{"formula": "BC(a) → B(a) + C(a) step on the Al3Ti(110) slab terminated by Al", "xc": "rev-vdW-DF2", "remark": "the saddle has no imaginary mode on a rigid slab; the surface itself rearranges", "TS B···C distance (bond cleavage) [Å]": 3.04, "net charge on the adsorbate at the saddle point (Bader partitioning) [e]": -4.31, "zero-point vibrational energy correction to the forward reaction barrier [eV]": -0.03}